First-principles data

Q: What does r2SCAN+rVV10 with HSE06 band edges give for cubic SrTiO₃(100) covered by cubic LaAlO₃(100), coincidence cell 2?
A: The valence band step from SrTiO₃ to LaAlO₃ is -0.269 eV and the conduction band step from SrTiO₃ to LaAlO₃ is 1.26 eV.
When the interface of SrTiO3 with LaAlO3 is measured, the valence band offset is 0.35 eV (SrTiO3's edge is the higher, LaAlO3 film grown by molecular beam epitaxy on SrTiO3, core-level photoemission).

Q: What does r2SCAN+rVV10 give for rhombohedral Bi₂Te₃(0001) with an orthorhombic Pd₂B(101) overlayer?
A: The shortest nearest-neighbor distance across the interface is 2.60 Å and the interface dipole is 0.662 eV.

Q: What does r2SCAN+rVV10 with HSE06 band edges give for tetragonal AgAlSe₂(110) covered by trigonal Pr₂O₂Se(01-11), coincidence cell 2 (remark: 4f levels left out)?
A: The valence band step from AgAlSe₂ to Pr₂O₂Se is 0.384 eV and the conduction band step from AgAlSe₂ to Pr₂O₂Se is 1.07 eV.

Task: estimate the r2SCAN+rVV10 result for PbO/WSe₂ bilayer.
Answer: areal binding energy 13.4 meV/Å², interface spacing 3.67 Å and interface dipole -0.134 eV

Q: What does r2SCAN+rVV10 give for double perovskite Ca₃WO₆(001) with an α-W(110) overlayer, coincidence cell 3?
A: The shortest nearest-neighbor distance across the interface is 1.96 Å and the interface dipole is 1.65 eV.

Task: estimate the r2SCAN+rVV10 with HSE06 band edges result for Pnma SrY2O4(001) on Pm-3m TlBr(110).
Answer: valence band step from TlBr to SrY₂O₄ -1.32 eV and conduction band step from TlBr to SrY₂O₄ 2.13 eV

Task: estimate the r2SCAN+rVV10 result for CsCl-type TbZn(110) with a B20 PdGa(100) overlayer, coincidence cell 3.
Answer: ideal work of separation (W_sep) 2.54 J/m^2, shortest nearest-neighbor distance across the interface 2.51 Å and interfacial contact potential 0.829 eV

Q: What does DFT-r2SCAN give for the (001) surface of RbLaNb2O7 [P4/mmm] (remark: may be polar)?
A: The surface energy is 1.20 J/m^2.

Q: What does r2SCAN+rVV10 give for orthorhombic FeB(210) with a fcc Pt(100) overlayer?
A: The ideal work of separation (W_sep) is 4.77 J/m^2, the shortest nearest-neighbor distance across the interface is 2.03 Å and the interfacial contact potential is 0.660 eV.

Task: estimate the r2SCAN+rVV10 result for P-4m2 InGaSb2(001) [zincblende (100)] on P3121 Te(10-10).
Answer: ideal work of separation (W_sep) 0.442 J/m^2, shortest nearest-neighbor distance across the interface 2.86 Å and interface dipole -0.184 eV

Q: What does r2SCAN+rVV10 give for I4/mmm NbGa3(112) on F-43m ZnS(110), fit 2 (remark: this method failed a lab check: work of separation)?
A: The ideal work of separation (W_sep) is 0.909 J/m^2.

Q: What does r2SCAN+rVV10 give for P63/mmc TlInS2(0001) on F-43m ZnS(111)A?
A: The ideal work of separation (W_sep) is 0.312 J/m^2, the shortest nearest-neighbor distance across the interface is 2.73 Å and the interface dipole is -0.165 eV.